a fit to the RPA's screening (on r2SCAN's bands) run on monoclinic GaLaTe₂ in P2₁/m finished: inverse screening radius = 1.23 Å⁻¹
AMSET without the carriers' screening of phonons (r2SCAN's bands fitted to HSE06's, without spin-orbit coupling) run on chalcopyrite AGSe, temperature: 600, bands: hse06, carriers: holes, doping: 19 finished: p-type Seebeck coefficient S (10¹⁹ cm⁻³, 600 K, AMSET) = 426 uV/K, (S²σ)_max for hole doping (AMSET, T = 600 K) = 12.3 μW/(cm K²), AMSET best-axis power factor S²σ at optimal hole doping at 600 K = 13.0 μW/(cm K²), AMSET p-type PF_best/PF_worst at 600 K and the optimal doping for the best axis = 1.2, peak p-type ZT at 600 K with an assumed lattice thermal conductivity = 0.47
r2SCAN+rVV10 run on (1-10) monoclinic FeAgCl₅ surface in C2/c finished: surface energy = 0.16 J/m^2
DFT (r2SCAN) run on MnPtAsO6 in P-31c finished: mass density = 7.61 g/cm^3, ΔE vs. competing phases = 54 meV atom⁻¹, cohesive energy per atom = 4.46 eV per atom
DFT (r2SCAN) run on monoclinic Zn₂CdO₃ in Cc finished: BTE-calculated LTC along the a axis at 300 K using r2SCAN = 10.92 W/m·K, phonon thermal conductivity along b at 300 K from r²SCAN Boltzmann transport calculations = 9.23 W/m·K, c-axis lattice thermal conductivity at 300 K from the Boltzmann transport equation with r2SCAN = 10.59 W/m·K, κ-weighted median phonon MFP (r2SCAN, BTE, 300 K) = 59.1 nm, isotopically pure average lattice thermal conductivity at 300 K (r2SCAN, BTE) = 10.59 W/m·K, proportion of heat-carrying phonon scattering due to four-phonon interactions in an r2SCAN BTE calculation at 300 K = 11.3 %
hybrid DFT (HSE06) run on orthorhombic Ga₃PSe₃ in Pmn2₁ finished: effective mass m* of electrons along the axis of smallest mass from the HSE06 hybrid functional = 0.15 m_e, m_e* (HSE06, heaviest direction) = 0.23 m_e, minimum vertical separation between the two lowest conduction bands near the CBM (HSE06) = 0.29 eV, assured HSE06 conduction-band complexity factor = 0.9, assured DOS mass m_d* for electrons from HSE06 = 0.16 m_e, HSE06 minimum same-k energy spacing from the lowest conduction band to the next near the conduction band minimum (up to 5 eV) = 0.29 eV
HSEsol run on tetragonal MgLi₂GeTe₄ in I-4 finished: V/N = 30.5 A^3/atom
HSEsol run on tetragonal ZnMgTe₂ in P-4m2 finished: V/N = 30.5 A^3/atom
Boltzmann equation in r2SCAN run on Y2WO6 in P2/c finished: r2SCAN BTE coherent share of κ_lat at 300 K = 11.23 %, ratio of maximum to minimum directional lattice thermal conductivity at 300 K from the Boltzmann transport equation with the r2SCAN functional = 1.39, lattice thermal conductivity along the least conductive direction at 300 K (BTE, r2SCAN) = 4.12 W/m·K, mean relative phonon linewidth at 300 K (BTE, r2SCAN) = 1.92 %, BTE-calculated mean phonon thermal conductivity κ_ph at 300 K using the r²SCAN functional = 4.75 W/m·K
DFT (r2SCAN) run on tetragonal Ir₄Y₅Si₁₀ in P4/mbm finished: net spin moment = 0.00 μ_B/atom
r2SCAN, with independent particles run on α-Sr2CrO4 in I4/mmm finished: extinction coefficient κ of the film at a wavelength of 248 nm = 0.65, film n at 248 nm = 1.85
DFT (r2SCAN) run on tetragonal HfScSb in I4/mmm finished: bulk modulus B = 94 GPa